PBE predicts that ordered Hf2Al0.5Ga0.5 (space group P4/nbm) has a volume per atom of 20.2 Å3/atom.
PET-OMat-S (machine-learned potential) predicts that MoAl2 (space group I4/mmm) has an enthalpy of formation of -0.12 eV atom⁻¹.
PBE predicts that Ba4CaZr5O15 (space group Cmmm) has an a-axis lattice constant of 5.959 Å, a b-axis length of 29.72 Å, a c-axis lattice parameter of 4.210 Å, a mass density of 5.726 g cm⁻³, an average nearest-neighbor distance of 2.267 Å and a smallest first-neighbour distance of barium of 2.937 Å.
PBEsol gives ZrSnSe4 (space group Cmmm) (at 4.5 GPa) a volume per atom of 25.0 Å3/atom.
LDA gives ordered Ge0.5Si0.5O2 (space group P2_1/c) an average electron effective mass of 0.38 m0.
r2SCAN gives skutterudite LaRu4P12 (-1.6% (111) biaxial strain) a mean density of states in a window of roughly ±0.4 eV centred on E_F of 0.193 states/eV per atom, an E_strained − E_unstrained of 9.374 meV atom⁻¹ and a mean in-plane stress (negative in compression) of -6.152 GPa.
r²SCAN0 predicts that WMoSTe3 (space group Imm2) (-3% biaxial strain in the (010) plane) has a calculated minimum direct band gap of 1.666 eV.
PBE predicts that Na2CuF4 (space group P2_1/c) (+1.5% (100) biaxial strain) has a maximum local spin moment of 0.714 Bohr magnetons.